First-principles data

According to HSE06, a near-interface carbon interstitial in Al2O3/4H-SiC(0001) (4.4 Å into the amorphous Al2O3 from interface 2, the C face, (000-1), of 4H-SiC against Al2O3, bonded to 1 Al + 2 O at charge +2, bonded to 3 Al + 1 O at charge -2, Fermi level at the VBM of 4H-SiC, against graphite) (remark: one site in one model; includes a wider rearrangement of the stack; the defect moves or rebonds away from this site; not checked against measurements) has a defect formation energy E_f for q = -2 of 8.49 eV.

According to HSE06+D3(BJ), interstitial O near the interface of amorphous HfO2 on monolayer WS2 (0.1 Å into the monolayer WS2 from interface 1, bonded to 1 S at charge 0, bonded to 1 H + 1 Hf at charge -2, Fermi level at the VBM of monolayer WS2, against O2 molecules) (remark: one site in one model; not checked against measurements) has a defect formation energy E_f for q = 0 of -0.70 eV.

According to rev-vdW-DF2, adsorbed SiI2CH3 on Si/Ti-terminated Ti5Si3(0001) (remark: this method missed its lab check; the program warned about an electronic state) has a formation energy with CH4(g), SiH4(g), HI(g) and H2(g) as reference species of -4.21 eV.

According to RPBE//rev-vdW-DF2, CH3N(CH3)CH2CH on the Al-terminated (100) surface of NiAl (remark: the same calculation in rev-vdW-DF2 missed its lab check) has a ΔE_form with CH4, NH3 and H2 gases as the energy reference of 3.91 eV.